First-principles data

## TiZrPb2O6 [R3m], titanium-site rhodium
DD-RSH-CAM results
nearest-neighbour distance dNN of Rh (neighbour: O), charge 0: 1.94 Å
Rh dopant offset from the lattice site at q = 0: 0.15 Å
nearest-neighbour distance dNN of Rh (neighbour: O), charge -1: 2.02 Å
Rh dopant offset from the lattice site at q = -1: 0.15 Å
nearest-neighbour distance dNN of Rh (neighbour: O), charge -2: 2.06 Å
Rh dopant offset from the lattice site at q = -2: 0.12 Å